Simulation summary

| crystal | system | theory | remark | ionization energy (IE) from the bulk VBM to the higher of the two faces' vacuum levels [eV] | E_vac − E_VBM(bulk) on the side with the lower vacuum level [eV] |
|---|---|---|---|---|---|
| vacuum-separated Hf0.5Zr0.5O2 (010) slab containing 6 cation planes and constructed from the non-centrosymmetric orthorhombic structure (space group Pca2_1) | polarization along c, alternating Hf/Zr cation planes, 27 Å² surface cell with 2 O added per face in a peroxo configuration | one-shot HSE06 on r²SCAN+rVV10 orbitals and geometries | this method missed its lab check; the k-mesh can miss a band edge | 10.12 | 8.95 |